When CH3C adsorbed on Al/Sc-terminated Al3Sc(111) is calculated with rev-vdW-DF2 (remark: this method missed its lab check), the E$_{form}$ using CH$_4$ gas and H$_2$ gas as references is 1.98 eV.

When a C atom (in C6H16N, which has no bond to the surface; bonded to 2 H, N and C; one of 3 alike) of reacted NEt3 (turned into C6H16N (with H from the slab, with no bond to the surface)) on H/Ru(0001) (1 ML, fcc hollow) (θ = 0.99 nm⁻²) is calculated with r2SCAN+rVV10 (remark: other products may be lower), the C–H bond length is 1.09 angstrom, the C–N bond length is 1.51 angstrom, the d(C–C) is 1.51 angstrom and the height z (z = 0 at the top heavy atom of the adsorbate-free surface) is 4.0 angstrom.

We ran rev-vdW-DF2 in VASP on B31 rhodium silicide and found that its formation energy from the elements is -0.79 eV per atom. As measured, RhSi (P213) has a formation enthalpy of -122.17 kJ/mol.

We ran rev-vdW-DF2//r2SCAN+rVV10 on the reaction [C4H12NSi]H* + MoCl5 → [C4H12NSi]MoCl4* + HCl at a full inhibitor layer of bis(dimethylamino)dimethylsilane (bound by SiMe2(NMe2)2 + 2 H* → SiC4H13N* + C2H7N; 2.0 per nm²), less one molecule per cell, on amorphous WO3 with 4.1 OH per nm² (a model of tungsten's native oxide) (1.46 nm² cell) (remark: not checked against measurements; one patch of a glass that a learned potential made) and found that its adsorbed-product state energy with respect to the isolated reactants is 0.97 eV and its ΔE$_{rxn}$ (separated reactants → separated products) is 1.51 eV.

We ran CCSD(T)//ωB97X-D3(BJ) on the electron-impact fragmentation of GeHFCl gas into the cation GeHF⁺ and the atomic anion Cl⁻ (remark: not checked against measurements) and found that its E$_{th}$ (thermochemical, 0 K) is 8.79 eV.

We ran r2SCAN meta-GGA on N on O's site next to N on O's site in wurtzite ZnO (P63mc) (in its lowest form at each charge) (remark: not checked against measurements) and found that its minimum principal component of the elastic dipole tensor, charge state -1, Fermi level at the valence band maximum (positive for expansion) is -2.4 eV, its median eigenvalue of P$_{ij}$ for q = -1 and E$_F$ = E$_v$ (positive = lattice expansion) is 0.6 eV and its maximum eigenvalue of the elastic dipole tensor P$_{ij}$ for q = -1 and E$_F$ = E$_{VBM}$ (positive = expansive) is 1.5 eV.

When a Ga vacancy neighboring Al at the Ga position (VGa–AlGa) in IGZO (P2/m, no. 10) (Ga and Zn ordered in rows, charge -3, atom: Al with 5 O at 1.73 to 2.14 Å, part of the defect) is calculated with r2SCAN ΔSCF (remark: such values missed their lab check, which had only other elements), the Al 2p core-level shift with respect to Al_Ga in the 0 charge state is -1.34 eV, the initial-state contribution to the Al 2p core-level shift relative to substitutional Al on the Ga site in charge state 0 is -1.36 eV and the core-hole screening contribution to the Al 2p binding-energy shift with respect to substitutional Al_Ga with charge 0 is 0.02 eV.

When the reaction O-[C3H9Si]* + MoO2Cl2 → O-MoO2Cl* + [C3H9Si]Cl at a full inhibitor layer of (diethylamino)trimethylsilane (bound by SiMe3(NEt2) + H* → SiC3H9* + C4H11N; 2.8 per nm²), less one molecule per cell, on amorphous SiO2 with 4.1 OH per nm² (1.45 nm² cell) is calculated with ωB97M-V//r2SCAN+rVV10 (remark: not checked against measurements; one patch of a glass that a learned potential made; the slab has a lower form), the transition-state energy relative to the separated reactants is 0.82 eV, the barrier height measured from the adsorbed state is 1.43 eV, the adsorbed-product state energy with respect to the isolated reactants is -0.50 eV and the ΔE$_{rxn}$ (separated reactants → separated products) is 0.23 eV.